Simulation summary

Compound  Space group  Theory  Result
Cu$_{2}$ZnSnSe$_{2}$S$_{2}$  Fmm2  r2SCAN  density ρ 5.18 g/cm3; formation energy ΔE$_{cp}$ relative to the most competing phases 22 meV atom⁻¹; cohesion energy 3.44 eV atom⁻¹
Ba$_{2}$Sn  Pnma  r2SCAN+rVV10  density ρ 5.04 g/cm3; formation energy ΔE$_{cp}$ relative to the most competing phases -63 meV atom⁻¹; cohesion energy 3.43 eV atom⁻¹
Sb$_{2}$Se  P$\bar{3}$m1  rev-vdW-DF2  density ρ 6.15 g/cm3; formation energy ΔE$_{cp}$ relative to the most competing phases 5 meV atom⁻¹; DOS at E$_{F}$ 0.06 per eV per atom
La3MnGaS7  P63  r2SCAN  density ρ 4.59 g/cm3; formation energy ΔE$_{cp}$ relative to the most competing phases -24 meV atom⁻¹; cohesion energy 5.18 eV atom⁻¹